Calculated properties

crystal; space group; system; functional; remark; result
Mg₂Ni₃Y₃N₂; R3̄m; -; PBEsol; without LO-TO splitting; highest Γ-point phonon frequency 561 cm-1
IrKSe₂; R3̄m; -; PBEsol; -; atomic volume 22.3 Å^3/atom
Ni₂Mn; C2/m; -; PET-OMat-S (machine-learned potential); -; lowest zone-center optical phonon frequency (negative if imaginary) 149.2 cm-1
MgTaPtAu; P4mm; -; LDA; -; DOS near E_F (about ±0.4 eV) 0.580 states/eV per atom
Y2OsPt3Si4; P-4m2; -; HSE06; -; "c33 271.8 GPa; c44 81.89 GPa; Poisson's ratio (Hill) 0.302; longitudinal sound velocity v_l (polycrystalline) 5.274 km/s; v_t (polycrystal) 2.810 km/s; θ_D^el 365.2 K"
AlAu; P2₁/m; -; r²SCAN; -; DOS near E_F (about ±0.2 eV) 0.217 states/eV per atom
Bi₂TeO₆; Cmce; pressure: 6 GPa; r²SCAN; -; "harmonic average of the effective mass of holes over crystal directions 3.229 m_e; median photon energy hν for optical transitions 7.621 eV"
Al₄Ga₃P₆As; R3m; (0001) plane strained biaxially by +3.6%, remaining dimensions unchanged; r²SCAN; -; "energy relative to the unstrained structure 33.72 meV per atom; average in-plane stress (tensile positive) 6.755 GPa"